With PBEsol, we obtain for LiCaHSiO4 in P2_1 a formation energy of -2.58 eV per atom.
Calculations on ScB2N3 in C2/m (on the lattice of AlB2N3) with rVV10 yield a mean electron effective mass of 0.76 electron masses.
With PBEsol, we obtain for Al3PAsSb in Cm (remark: without LO-TO splitting) a highest zone-center phonon frequency of 413 cm⁻¹.
Calculations on In2Cu in Fm-3m (P = 20 GPa) with PET-OMat-S (machine-learned potential) yield a volume of 17.6 Å³ per atom.
With PBE, we obtain for ordered CuIn0.5Ga0.5O2 in P-3m1 an elastic constant C33 of 368.4 GPa, an elastic constant C44 of 23.11 GPa, a Poisson's ratio (Hill average) of 0.356, a longitudinal speed of sound in a polycrystal of 5.533 km/s, a transverse speed of sound in a polycrystal of 2.619 km/s and an elastic Debye temperature of 374.5 K.
Calculations on LaInSb in I4_1md (in the unit cell of LaInBi) with AM05 yield a density of states within about 0.2 eV of the Fermi level of 0.473 states/eV per atom.
With PBEsol, we obtain for In2Ga3AsN4 in P1 (ε = +2.4% along [001], all other strain components zero) a mean distance to the nearest neighbour of 2.063 Å, a shortest distance from As to its first shell of neighbours of 2.385 Å and a longest distance from As to its first shell of neighbours of 2.529 Å.
With PET-OMAD-S (machine-learned potential), we obtain for Ga6Sb5Bi in P-4m2 a shear modulus (Hill average) of 24.23 GPa, a Young's modulus (Hill average) of 61.98 GPa, an elastic constant C11 of 83.62 GPa, an elastic constant C12 of 20.26 GPa, an elastic constant C13 of 36.17 GPa and an elastic constant C33 of 68.15 GPa.